We ran rVV10 on Zr2SnS2Se4 [P3m1] and found that its V/N is 25.3 A^3/atom. When Cs5CuAs2 [R-3m] is calculated with EV93, the effective mass of electrons is 0.46 m0. We ran DFT (PBEsol) on Nb6InBi [Pm-3] and found that its DOS within ~0.2 eV of EF is 1.326 states/eV per atom. We ran DFT (r2SCAN) on LiInC [F-43m] and found that its formation energy is 0.28 eV/atom.